DFT results

We ran BEEF-vdW (VASP, free layers: 2, layers: 6) on O/Ti(0001) and found that its O adsorption energy at 1/4 ML is -5.79 eV, its O adsorption energy from 1/4 to 1/2 ML is -5.44 eV, its change in work function at 1/4 ML is -0.11 eV and its upright O vibration at 1/4 ML is 456 cm⁻¹.
We ran PET-MAD (a learned potential) on an atom of arsenic moving along Ge–O–Si⁴⁺ at the interface between Si(111) and SiO2 (model A, strained by +0.4%, germanium occupying a Si²⁺ position, crossing bridge 5 with a Si–O–Si bond angle of 130 degrees) and found that its formation energy relative to the atom in crystalline Si is 2.48 eV and its energy change in the hop is 1.03 eV.